Computed values

At the DFT (r2SCAN) level, MgBa2H6 [No. 164] shows a density of 3.99 g/cm³, an energy above competing phases of -23 meV/atom and a cohesive energy of 2.77 eV/atom.
According to DFT (r2SCAN), Sc2PdAl [P4/mmm] has a bulk modulus of 98 GPa.
At the r2SCAN+rVV10 level, the Sn2TlSe3(105) surface [No. 71] shows a work function of 4.43 eV.
According to DFT (r2SCAN), GaCoFe4 [No. 123] has a largest atomic moment of 2.92 μB, a magnetisation of 1.99 T, a size of the spin polarisation at Fermi level of 43 % and a lead of parallel spins over the best other order of 8 meV per magnetic atom.
According to DFT (r2SCAN), the RhRbP(001) surface [No. 129] has a surface energy of 0.16 J/m2.
At the r2SCAN, with independent particles level, PdY2La [No. 62] shows a film's extinction coefficient k at 193 nm of 1.49 and a film's refractive index n at 193 nm of 0.98.
At the DFT (r2SCAN) level, the (100) surface of Ti3Cu2O [P4132] shows a surface energy of 2.08 J/m2.
At the DFT (r2SCAN) level, Ru4Ti3Si [No. 166] shows a density of 8.63 g/cm³, an energy above competing phases of 13 meV/atom, a cohesive energy of 6.38 eV/atom and a states at Fermi level of 0.05 per eV per atom.
At the r2SCAN0 level, Al4B6O15 [R3] shows an electronic permittivity of 2.48, a lowest optical vibration at Γ of 176 cm⁻¹ and a highest vibration at Γ, with the longitudinal shift of 1545 cm⁻¹.
According to DFT (r2SCAN), GaCu2Sc3 [No. 164] has a spin polarisation of the current, negative for the minority spin of 0.00 %, a lowest plasma frequency of any direction of 3.75 eV, a highest plasma frequency of any direction of 4.40 eV, a resistivity times mean free path of 11.7 10⁻¹⁶ Ω m², a resistivity times mean free path, along the best axis of 10.7 10⁻¹⁶ Ω m² and a resistivity times mean free path, along the worst axis of 14.4 10⁻¹⁶ Ω m².
At the DFT (r2SCAN) level, the double perovskite barium indium tantalate(100) surface (remark: from the mean of two faces 2.0 eV apart) shows a semilocal ionisation energy of 5.22 eV and a semilocal electron affinity of 0.42 eV.
At the r2SCAN+rVV10 level, VMgLiO4 [No. 63] shows a magnetic moment of 0.00 μB/atom.
According to G0W0 from r2SCAN, ZnSb2O4 [P42/mbc] has a calculated least direct gap by G0W0, before the exciton of 4.24 eV.
At the hybrid DFT (HSE06) level, In2GeTe [I-42d] shows a calculated least direct gap of 0.50 eV.
At the DFT (r2SCAN) level, the Ga7Au4Y3(31-1) surface [No. 12] shows a surface energy of 1.12 J/m2.
According to DFT (r2SCAN), the Zr3AlN2(10-10) surface [No. 194] has a surface energy of 1.65 J/m2.
According to DFT (r2SCAN), the (10-14) surface of HfZr2C [R-3m] has a surface energy of 1.77 J/m2.
According to DFT (r2SCAN), Sc2CSb [No. 194] has a formation energy of -0.87 eV/atom.
According to linear response in PBEsol, TiNbB2 [Amm2] has an electron-phonon coupling λ of 0.29.
At the DFT (r2SCAN) level, BeCdS2 [No. 33] shows a density of 4.03 g/cm³, an energy above competing phases of 30 meV/atom and a cohesive energy of 3.67 eV/atom.
According to HSE06, on the structure from r2SCAN+U, of the electrons alone, at long wavelengths, V5Cs2O13 [No. 107] has a birefringence of 0.145 and a refractive index of 1.812.
According to hybrid DFT (HSE06), AlInTe3 [No. 9] has a volume of 35.0 Å³/atom.
According to DFT (r2SCAN), ZnHf2Sb3 [No. 115] has a volume of 22.1 Å³/atom.
According to hybrid DFT (HSE06), Sm2MnRhO6 [P-1] (remark: 4f levels left out) has a calculated least direct gap of 2.12 eV.
According to DFT (r2SCAN), Cu8BaP4 [No. 87] has a formation energy of -0.35 eV/atom.
According to hybrid DFT (HSE06), GaBaGe2As3 [No. 62] has a calculated band gap of 0.95 eV.
At the r2SCAN, with independent particles level, β-terbium shows a film's extinction coefficient k at 193 nm of 1.52, a film's refractive index n at 193 nm of 1.12 and a thickness for an optical density of 3 at 193 nm of 74 nm.
According to DFT (r2SCAN), Ga3Mg5K [No. 63] has a magnetic moment of 0.00 μB/atom.
At the hybrid DFT (HSE06) level, SnLi2Se3 [No. 9] shows a calculated band gap of 2.20 eV.
According to DFT (r2SCAN), the CaCu5-type lanthanum pentanickel(10-11) surface has a surface energy of 1.93 J/m2.
According to r2SCAN+rVV10, the SnSe3(10-1) surface [No. 11] has a work function of 4.19 eV.
At the r2SCAN+rVV10 level, the In2Na2GeS6(010) surface [No. 9] (remark: perhaps lowered by a distortion) shows a surface energy of 0.48 J/m2.